DFT results

compound & space group & system & method & net magnetic moment [μB per atom] \\
\hline
orthorhombic Mg₃FeSi₂O₈ & Pmc2₁, #26 & biaxial ε_∥ = +2%, (001) plane & r2SCAN & 0.29 \\
trigonal MnZn₄S₅ & P3m1, #156 & P3m1 atomic arrangement with 10% mixed pairs & PBE+U & 0.50 \\
Cr2CN & R-3m & spins alternating (11-20) planes & PBEsol & 0.00 \\
trigonal BaMn₂P₂ & P-3m1, #164 & - & PBEsol & 0.72 \\
hexagonal LiFe₂Tl & P6₃/mmc, #194 & - & PBEsol & 1.17 \\
rhombohedral titanium(III) oxyfluoride & R-3m, #166 & biaxial ε_∥ = -0.5%, (0001) plane & AM05 & 0.33 \\
tetragonal Fe₂Co₃Pt₃ & P-4m2, #115 & - & PBEsol & 1.50 \\
Sr3Co2MoO9 & P63/mmc & - & r2SCAN & 0.00 \\